Simulation summary

We ran r2SCAN-D4//ωB97X-D3(BJ) on the NF$_{2}$⁺ + NF$_{2}$⁻ channel in electron-impact dissociation of gas-phase N$_{2}$F$_{4}$ (parent molecule: tetrafluorohydrazine) (remark: not checked against measurements) and found that its thermochemical threshold energy at 0 K is 11.45 eV.
When Bi–S bond cleavage on electron attachment to gas-phase BiS giving S⁻ and neutral Bi is calculated with CCSD(T)//ωB97X-D3(BJ) (remark: not checked against measurements), the thermochemical threshold energy at 0 K is 1.13 eV.
When the gas-phase ion-pair formation e⁻ + Ge(OEt)3 → Ge(OEt)2⁻ + OEt⁺ (rearranged) + e⁻ is calculated with ωB97M-V//ωB97X-D3(BJ) (remark: not checked against measurements), the thermochemical threshold energy at 0 K is 7.42 eV.
When the dissociative (e,2e) reaction of gas-phase IrBr$_{3}$ leading to neutral IrBr$_{2}$ and the Br⁺ ion is calculated with B2GP-PLYP-D3(BJ)//ωB97X-D3(BJ) (remark: not checked against measurements), the thermochemical threshold energy at 0 K is 13.85 eV.
We ran ωB97M-V//ωB97X-D3(BJ) on the gas-phase dissociative ionization e⁻ + Ru(allyl)2(cod) → Ru(allyl)(cod)⁺ + allyl + 2 e⁻ (cod: 1,5-cyclooctadiene) (remark: not checked against measurements) and found that its thermochemical threshold energy at 0 K is 8.66 eV.
We ran PBE0-D3(BJ)//ωB97X-D3(BJ) on the gas-phase dissociative electron attachment e⁻ + TiCpF2 → TiF2 + Cp⁻ (remark: not checked against measurements) and found that its thermochemical threshold energy at 0 K is 2.36 eV.
When the gas-phase dissociative ionization e⁻ + AlH2(NHMe) → AlH(NHMe)⁺ + H + 2 e⁻ is calculated with r2SCAN-D4//ωB97X-D3(BJ) (remark: not checked against measurements), the thermochemical threshold energy at 0 K is 10.38 eV.
We ran PBE0-D3(BJ)//ωB97X-D3(BJ) on the gas-phase electron-impact dissociative ionization e + CHFI$_{2}$ → CFI$_{2}$⁺ + H + 2e and found that its thermochemical threshold energy at 0 K is 11.54 eV.
We ran ωB97M-V//ωB97X-D3(BJ) on the AlH$_{2}$ + rearranged SiH$_{3}$O⁺ + 2e⁻ channel in the electron ionization of gas-phase AlH$_{2}$(OSiH$_{3}$) (remark: not checked against measurements) and found that its thermochemical threshold energy at 0 K is 11.98 eV.
We ran CCSD(T)//ωB97X-D3(BJ) on the gas-phase dissociative ionization e⁻ + Si(vinyl)2 → Si(vinyl)⁺ + C2H3 + 2 e⁻ (remark: not checked against measurements) and found that its thermochemical threshold energy at 0 K is 10.44 eV.
We ran r2SCAN-D4//ωB97X-D3(BJ) on the gas-phase dissociative ionization e⁻ + SbF2Br → SbFBr⁺ + F + 2 e⁻ (remark: not checked against measurements) and found that its thermochemical threshold energy at 0 K is 13.11 eV.
When electron-impact ion-pair formation from gas-phase InCl$_{2}$(NH$_{2}$) giving InCl(NH$_{2}$)⁺ and Cl⁻ is calculated with PBE0-D3(BJ)//ωB97X-D3(BJ) (remark: not checked against measurements), the thermochemical threshold energy at 0 K is 7.69 eV.
When the gas-phase dissociative electron attachment e⁻ + SnMe3(NEt2) → SnMe2(NEt2) + CH3⁻ is calculated with B2GP-PLYP-D3(BJ)//ωB97X-D3(BJ) (remark: not checked against measurements), the thermochemical threshold energy at 0 K is 2.81 eV.
We ran r2SCAN-D4//ωB97X-D3(BJ) on the gas-phase ion-pair formation e⁻ + Mo(NtBu)H → Mo(NtBu)⁺ + H⁻ + e⁻ (remark: not checked against measurements) and found that its thermochemical threshold energy at 0 K is 8.21 eV.
We ran B2GP-PLYP-D3(BJ)//ωB97X-D3(BJ) on the gas-phase dissociative electron attachment e⁻ + GeMe(CF3) → Ge(CF3)⁻ + CH3 (remark: not checked against measurements) and found that its thermochemical threshold energy at 0 K is 1.06 eV.
When the gas-phase dissociative ionization e⁻ + Fe(CO)3(NCMe) → Fe(CO)3⁺ + MeCN + 2 e⁻ (NCMe: acetonitrile) is calculated with ωB97M-V//ωB97X-D3(BJ) (remark: not checked against measurements; far from the other functionals), the thermochemical threshold energy at 0 K is 7.79 eV.
We ran ωB97M-V//ωB97X-D3(BJ) on the gas-phase dissociative electron attachment e⁻ + InOF → InF + O⁻ (remark: not checked against measurements) and found that its thermochemical threshold energy at 0 K is 0.41 eV.
When the gas-phase dissociative electron attachment e⁻ + SnCl(OEt) → SnCl + OEt⁻ is calculated with CCSD(T)//ωB97X-D3(BJ) (remark: not checked against measurements), the thermochemical threshold energy at 0 K is 1.89 eV.
When the reaction Ru(CO)$_{4}$(OH$_{2}$)(g) + e⁻ → Ru(CO)$_{4}$(g) + H$_{2}$O⁺(g) + 2e⁻ is calculated with B2GP-PLYP-D3(BJ)//ωB97X-D3(BJ) (remark: not checked against measurements), the thermochemical threshold energy at 0 K is 12.74 eV.
We ran r2SCAN-D4//ωB97X-D3(BJ) on the gas-phase ion-pair formation e⁻ + Nb(O)Me → NbO⁺ + CH3⁻ + e⁻ (remark: not checked against measurements) and found that its thermochemical threshold energy at 0 K is 10.05 eV.
When Pd⁻ formation from gaseous Pd(CO) by electron attachment with loss of neutral CO is calculated with CCSD(T)//ωB97X-D3(BJ) (remark: not checked against measurements), the thermochemical threshold energy at 0 K is 1.33 eV.
We ran B2GP-PLYP-D3(BJ)//ωB97X-D3(BJ) on the gas-phase dissociative ionization e⁻ + Sn(OMe)3 → Sn(OMe)2⁺ (rearranged) + OCH3 + 2 e⁻ (remark: not checked against measurements) and found that its thermochemical threshold energy at 0 K is 9.49 eV.
When the gas-phase dissociative electron attachment e⁻ + Sn(OtBu)4 → Sn(OtBu)3 + OtBu⁻ is calculated with ωB97M-V//ωB97X-D3(BJ) (remark: not checked against measurements), the thermochemical threshold energy at 0 K is 1.63 eV.
When the gas-phase dissociative ionization e⁻ + BFCl2 → BFCl⁺ + Cl + 2 e⁻ is calculated with r2SCAN-D4//ωB97X-D3(BJ) (remark: not checked against measurements), the thermochemical threshold energy at 0 K is 13.06 eV.